compound & symmetry & system & method & quadrupole coupling eQVzz/h of ²⁷Al [MHz] & net spin on the atom (in its Voronoi cell) [electrons] \\
\hline
w-aluminum nitride & - & complex formed by Sc incorporated on the Al sublattice and B incorporated on the Al sublattice, charge +1, spin 1/2, about Cs symmetry, nucleus: Al with 4 N at 1.88 to 1.90 Å, 4.61 Å from the atom with the most spin, mean of 2 alike & r2SCAN on HSE06 geometries & -1.57 & 0.004 \\
α-Al2O3 & R-3c & Ge on Al's site next to Zr on Al's site, charge -1, spin 1/2, about C3 symmetry, nucleus: Al with 6 O at 1.79 to 1.99 Å, 2.99 Å from the atom with the most spin, mean of 3 alike & DD-PBE0 on HSE06 geometries & -4.67 & 0.001 \\